Computed values

Calculations on the [011] step on the (100) surface of TiN in Fm-3m (unreconstructed, one layer high, from the vicinal (3 -1 1) surface with terraces 4.5 Å wide, lowest-energy edge termination in PBEsol at midway chemical potentials, whose least coordinated atom is N with 3 neighbours, with 0.5 more N atoms per period than the crystal and its terraces would have) with RPBE on rescaled PBEsol geometries (remark: such dipoles came out smaller than the few measured ones) yield a step dipole moment per period (positive if it lowers the work function) of -0.629 D.
With LAK on r2SCAN geometries, we obtain for a Zn atom (neighbours O at 1.95, 2.01, 2.03 and 2.15 Å; nearest metal Zn at 2.79 Å; 3.93 Å from the defect) at interstitial H (charge 0; as H on metal; nearest metals Zn at 1.7 Å, Zn at 1.7 Å, Zn at 2.4 Å, Zn at 2.7 Å and Zn at 2.8 Å) in amorphous In-Zn mixed oxide with a molar In-to-Zn ratio of 1:5 (remark: a learned potential made the glass; the isotropic part lacks core polarization; this form is never the stable one in HSE06) an isotropic ⁶⁷Zn hyperfine coupling of -7.9 MHz, a principal ⁶⁷Zn hyperfine value (smallest in size) of -6.1 MHz, a principal ⁶⁷Zn hyperfine value (middle in size) of -8.0 MHz and a principal ⁶⁷Zn hyperfine value (largest in size) of -9.6 MHz.
Calculations on antipolar orthorhombic (Pbca) HfO2 co-doped with 12.5 cat.% La and 12.5 cat.% Ta (stress-free, one quasi-random Hf24La4Ta4O64 cell) with r2SCAN (remark: not checked against measurements) yield a shortest edge of the pseudocubic cell of 5.078 Å, a middle edge of the pseudocubic cell of 5.135 Å and a longest edge of the pseudocubic cell of 5.274 Å.
With r2SCAN+rVV10, we obtain for the reaction [C6H17N2Si]* + Mo(NMe2)4 → NMe2* + [C6H17N2Si]Mo(NMe2)3* (Mo(NMe2)4 = tetrakis(dimethylamido)molybdenum) at a full inhibitor layer of bis(dimethylamino)dimethylsilane (bound by SiMe2(NMe2)2 → SiC6H17N2* + ½ H2; 2.0 per nm²) on clean Mo(110) (1.54 nm² cell) (remark: not checked against measurements; a structure isn't fully relaxed; from a constrained structure, not a true saddle) a transition-state energy (relative to the separated reactants) of 3.07 eV and an activation barrier (from the adsorbed state) of 3.62 eV.